DFT results

When Y7AlW8O32 (P1) is calculated with r2SCAN+U, the volume is 12.5 Å³/atom.

When SmNi4Sb2 (I4/mcm) is calculated with r2SCAN meta-GGA, the formation energy is -0.45 eV/atom.

We ran r2SCAN meta-GGA on Ni6Sn2Si (P-62m) and found that its shear modulus is 46 GPa and its Young's modulus is 125 GPa.

When Ni23RuO24 (P-3m1) is calculated with r2SCAN+U, the largest atomic moment is 1.68 μB, the magnetisation is 0.05 T and the lead of parallel spins over the best other order is -103 meV per magnetic atom.

We ran r2SCAN meta-GGA on BaNi5Ga3 (Pmma) and found that its bulk modulus is 71 GPa.

We ran r2SCAN meta-GGA on the (112) surface of Ni6GeB2 (Immm) (no spin) and found that its work function is 4.90 eV.

When SiBAsO6 (P21) is calculated with r2SCAN+rVV10, the electrons' distance to the next band at their edge is 0.68 eV, the holes' least distance to the next band, among the states near their edge is 0.00 eV, the hole mass in the lightest direction is 11.08 mₑ, the distance from the holes' edge to the other spin's is 0.00 eV and the holes' distance to the next band at their edge is 0.02 eV.

When Sr2Nb3Ru8Sn5 (I4/mmm) is calculated with r2SCAN+rVV10, the bulk modulus is 106 GPa.

We ran r2SCAN meta-GGA on Sr2SbO2(PO4) (P21) and found that its formation energy is -2.72 eV/atom.

We ran r2SCAN meta-GGA on ZnBeAlPN4 (Pna21) and found that its magnetic moment is 0.00 μB/atom.

We ran HSE06 hybrid DFT on KGaGe4Se10 (I-4) and found that its calculated band gap is 2.64 eV.

When the (103) surface of Sc3As2S (Immm) is calculated with r2SCAN meta-GGA, the surface energy is 0.69 J/m2.